DFT results

gas-phase reaction AgCl(N2) → AgCl + N2 | a collision-limit estimate on PBE0-D3(BJ) (remark: not checked against measurements) | log₁₀ of the upper-bound high-pressure-limit rate coefficient in s⁻¹ at 200 °C: 11.0 | log₁₀ of the upper-bound high-pressure-limit rate coefficient in s⁻¹ at 300 °C: 12.0 | log₁₀ of the upper-bound high-pressure-limit rate coefficient in s⁻¹ at 400 °C: 12.7
amorphous In-Ga-Zn-O (In:Ga:Zn = 2:2:1), H atom (of a hydroxyl; nearest O at 1.034 and 1.44 Å; its O has Ga at 1.86 Å (which has 4 O), In at 2.09 Å (6 O)) at interstitial H (charge +1; as a hydroxyl; nearest metals Ga at 2.5 Å, Ga at 2.5 Å, In at 2.6 Å, Ga at 2.7 Å and In at 3.1 Å) | HSE06 on r2SCAN geometries (remark: such values missed their lab check, which had only other elements; a learned potential made the glass) | ²H NMR quadrupolar coupling parameter C_Q: 0.124 MHz | EFG asymmetry parameter η: 0.14
cubic In2O3, indium monovacancy, on the In site with 6 O neighbours at a mean 2.19 Å, net spin 1 μB at charge 0 and 0 μB at charge -1 | r2SCAN + one-dimensional multiphonon theory with HSE06 coupling (remark: one charge is never the lowest (negative U); a lower electronic state was found; the host also self-traps holes; from an extrapolated curve; other routes probably dominate; such values missed their lab check badly, and real capture can be far faster) | σp(T = 300 K) for direct multiphonon capture of a hole at a defect of charge -1: 4e-15 cm²
amorphous In-Ga-Zn-O (In:Ga:Zn = 2:1:3), O atom (neighbours In at 2.05 Å (which has 3 O), In at 2.14 Å (5 O), In at 2.18 Å (6 O); 3.24 Å from the defect) at an O vacancy (charge +1; the missing O was bonded to 2 In and 2 Zn; nearest metals In at 1.9 Å, Zn at 2.1 Å, In at 2.4 Å, Zn at 2.5 Å and Zn at 3.5 Å) | HSE06 on r2SCAN geometries (remark: not checked against measurements; a learned potential made the glass; this form is never the stable one in HSE06) | A_iso(¹⁷O): -38.8 MHz | ¹⁷O hyperfine coupling Axx (smallest-magnitude principal value): -27.5 MHz | intermediate-magnitude principal value of the ¹⁷O hyperfine tensor: -27.8 MHz | largest-magnitude principal component of the oxygen-17 hyperfine interaction: -61.1 MHz